Crystal	Space group	Functional	Remark	Electron effective mass m* [m0]
SrCaC4N4S4	C2	PBEsol	doubtful	1.47
PbSn3Se3S	Amm2	LAK	doubtful: it relaxed to a cell whose proportions differ from the given one's by over 8%	0.22
Sr2TeF2	I4/mmm	HLE17	-	1.55
BaCaOsO6	P3	r2SCAN	-	1.39
CuAuCdSiTe4	I-4	r2SCAN	-	0.05
Ga5Al2As4Sb3	R3m	HSE06	doubtful: the gap is so narrow that the bands may be inverted	0.06
Y2S2Te	P-3m1	r2SCAN-L	-	0.65
Ba2TeCl2	P-3m1	PBEsol	-	0.59
Cd3Zn4Se7	R3m	AK13	-	0.19
Al5As4Sb	Imm2	LDA	-	0.32
AuGaSe2O8	C2/m	HSE06	-	0.48
NbIrSi	F-43m	PBEsol	-	0.20
K2NaI3	Immm	TASK	-	0.39
Ba2AsTaO6	Fm-3m	WC	-	0.64
MgHgZn2Te4	R3m	optB88-vdW	-	0.05
Mo3S3Se2Te	Cm	r2SCAN+D3(BJ)	doubtful	0.66